Calculations on pyrite-type O2Pb (space group Pa-3, no. 205) with r2SCAN yield a plasma frequency of 0.50 eV, a rms Fermi velocity of 1.91 ×10⁵ m/s and a resistivity times mean free path of 514 ×10⁻¹⁶ Ω m².
Calculations on Au4BiCa3 (space group R-3m, no. 166) with r2SCAN yield an electrons per atom (filled shells, Au 5d) of 9.8, a band centre from the Fermi level (filled shells, Au 5d) of -4.38 eV, an electrons per atom (filled shells, Bi 6s) of 1.9, a band centre from the Fermi level (filled shells, Bi 6s) of -10.93 eV, an electrons per atom (filled shells, Bi 6p) of 4.0 and a band centre from the Fermi level (filled shells, Bi 6p) of -2.60 eV.
With r2SCAN, we obtain for Ba2PtAu3 (space group Pmm2) an interband ε2 (3 eV) of 10 and an interband ε2 (5 eV) of 4.9.
Calculations on Nb2S2Se4Ta (space group Cm, no. 8) with r²SCAN+rVV10 yield a bulk modulus of 48 GPa.
Calculations on YBi2NpO8 (space group Cmmm) with r²SCAN shifted to the HSE06 gap yield a theoretical onset above band gap of 0.83 eV, an onset of direct absorption at 10 per μm of 2.73 eV, a direct absorption at 589 nm of 0.49 per μm and an efficiency of an ideal solar cell 0.5 μm thick by direct absorption of 14.0 %.
With r2SCAN, we obtain for Sr2AgGa7 (space group P-4m2) an energy of formation of -0.45 eV/atom.
With HSE06, we obtain for CaO8Tc2 (space group P-3m1, no. 164) a theoretical band gap of 4.55 eV.
Calculations on BiNaO3Sr (space group P2_1/m, no. 11) with r²SCAN shifted to the HSE06 gap yield a refractive index at 589 nm (at 21° from c) of 2.12, a refractive index at 589 nm (at 26° from a) of 2.20 and a refractive index at 589 nm (along b) of 2.24.
Calculations on CuMg2Zn (space group Cmcm, no. 63) with r2SCAN yield an absorption of a small sphere in water (400 to 700 nm) of 9.7 μm²/μm³ and an absorption of a small sphere in water (700 to 1350 nm) of 1.7 μm²/μm³.
Calculations on Al8Ru (space group I4/mmm, no. 139) with r2SCAN yield a mean Bader charge (Ru) of -3.77 e and a mean Bader charge (Al) of 0.47 e.
Calculations on NiVO4 (space group Cm) with r²SCAN+U yield an effective density of valence states at 300 K of 1.6e+20 per cm³, a distance to the next valence band of its spin of 0.18 eV and a distance to the valence top of the other spin of 0.08 eV.
With r2SCAN, we obtain for Ag2CuF5 (space group Pbam, no. 55) a nearest neighbours (Cu–F) of 1.89 Å and a nearest neighbours (Ag–F) of 2.28 Å.
With r2SCAN, we obtain for BaCoCu2Se4 (space group Ama2, no. 40) a log moment slope with log volume of 0.88 and a hydrostatic bulk modulus of 46.6 GPa.
Calculations on AuCuMnZn (space group F-43m, no. 216) with r2SCAN (remark: metallic, and in good metals electrons carry most of the heat) yield a bulk over shear modulus of 5.70, a longitudinal sound speed of 3.77 km/s, a transverse sound speed of 1.42 km/s, a mean sound speed of 1.61 km/s, a Debye temperature of 197 K and a minimum lattice thermal conductivity of 0.62 W/(m K).
With r2SCAN, we obtain for B4Co11Lu3 (space group P6/mmm, no. 191) a mean Bader basin volume (Lu) of 13.3 Å³, a mean Bader basin volume (Co) of 12.2 Å³ and a mean Bader basin volume (B) of 8.2 Å³.
With r2SCAN, we obtain for AsNiTh (space group I4_1md, no. 109) an absorption of a small sphere in water (400 to 700 nm) of 14 μm²/μm³ and an absorption of a small sphere in water (700 to 1350 nm) of 5.4 μm²/μm³.
With r²SCAN+rVV10, we obtain for As2Sb4Se3 (space group C2/m, no. 12) a colour CIELAB (L*) of 82, a colour CIELAB (a*) of 0.00, a colour CIELAB (b*) of -1 and a colour CIELAB (C*) of 1.
With r²SCAN+rVV10 shifted to the HSE06 gap, we obtain for tetragonal STl (space group I4/mcm, no. 140) a refractive index at 589 nm (across c) of 3.64 and a refractive index at 589 nm (along c) of 3.60.
Calculations on Eu2O6S (space group C2/c, no. 15) with r2SCAN yield a permittivity at 633 nm (ε1) of 3.5 and a permittivity at 633 nm (ε2) of 1.0.
With r2SCAN, we obtain for AtNaO6Pt (space group P312, no. 149) an electron mass (in the ab plane) of 1.8 m_e and an electron mass (along c) of 0.90 m_e.
With r2SCAN, we obtain for Ga7La2Zn (space group P-4m2, no. 115) an electrons per atom (filled shells, La 5d) of 2.1, a band centre from the Fermi level (filled shells, La 5d) of -2.92 eV, an electrons per atom (filled shells, La 4f) of 0.2, a band centre from the Fermi level (filled shells, La 4f) of -1.53 eV, an electrons per atom (filled shells, Zn 3d) of 9.9 and a band centre from the Fermi level (filled shells, Zn 3d) of -7.88 eV.
With r2SCAN, we obtain for BaSF (space group C2/m) a field gradient Vzz (Ba) of 5.56 ×10²¹ V/m², a field gradient's asymmetry (Ba) of 0.43, a quadrupole coupling size (Ba) of 31.7 MHz, a highest NQR line (Ba) of 16.4 MHz, a field gradient Vzz (S) of 27.6 ×10²¹ V/m² and a field gradient's asymmetry (S) of 0.09.
Calculations on C20H24As2Cl2O4S4 (space group P-1, no. 2) with r²SCAN+rVV10 yield an electrons per atom (filled shells, As 4p) of 2.3, a band centre from the valence band top (filled shells, As 4p) of -3.94 eV, an electrons per atom (filled shells, O 2p) of 4.2, a band centre from the valence band top (filled shells, O 2p) of -4.95 eV, an electrons per atom (filled shells, S 3p) of 4.1 and a band centre from the valence band top (filled shells, S 3p) of -2.83 eV.
With r2SCAN, we obtain for Co4TaTi3 (space group R-3m, no. 166) an absorption of a small sphere in water (400 to 700 nm) of 8.1 μm²/μm³ and an absorption of a small sphere in water (700 to 1350 nm) of 6.5 μm²/μm³.
With HSE06, we obtain for RbAuSe (space group Cmcm) a theoretical band gap of 2.66 eV.
Calculations on CsInP2S7 (space group C2, no. 5) with r²SCAN+rVV10 yield an energy of formation of -0.68 eV/atom.
With r2SCAN, we obtain for BaSr2CdO4 (space group Cmcm) an energy above hull of 65 meV/atom, a cohesive energy of 4.71 eV/atom and a density of 5.69 g/cm³.
Calculations on AgO2Pd (space group Pmna, no. 53) with r2SCAN yield a hole mass (along a) of 0.94 m_e, a hole mass (along c) of 1.4 m_e and a hole mass (along b) of 2.4 m_e.
With r2SCAN, we obtain for CMg2Y3 (space group Cmmm, no. 65) a plasma frequency of 2.32 eV, a rms Fermi velocity of 2.89 ×10⁵ m/s, a resistivity times mean free path of 29.7 ×10⁻¹⁶ Ω m², a lowest plasma frequency of 1.44 eV, a highest plasma frequency of 3.02 eV and a resistivity times mean free path along best axis of 20.0 ×10⁻¹⁶ Ω m².
With r2SCAN, we obtain for Au5CuZn8 (space group I-4, no. 82) a states at the Fermi level of 0.29 per eV per atom.
With HSE06, we obtain for CrO6PoSc (space group P-31c, no. 163) a theoretical band gap of 1.66 eV.
Calculations on La2Pd2Sn (space group P4/mbm, no. 127) with r2SCAN yield a states at Fermi level with spin-orbit coupling of 0.52 per eV per atom.